Simulation summary

formula, system, theory, remark, "Em (long-range, from the deepest site), q = +1 [eV]"
interstitial H in amorphous In-Ga oxide (In:Ga = 3:1), 180-atom sample no. 4, r2SCAN, "a learned potential made the glass; the activation energy is too high, to judge by measurements", 1.17